Calculated properties

Q: What does GW (G0W0 from PBE) give for ZnSiCS [#156] (constrained to the CdSiCS lattice)?
A: The computed band gap is 1.49 eV.

Task: estimate the PBEsol result for dicesium trisulfide [#36] ((010) biaxial strain, ε = +2%).
Answer: computed band gap 1.26 eV

Q: What does r2SCAN give for BiNbBaNaO6 [#216]?
A: The computed band gap is 0.00 eV.

Q: What does r²SCAN+D4 give for sodium hydroxide [#129]?
A: The computed band gap is 4.25 eV.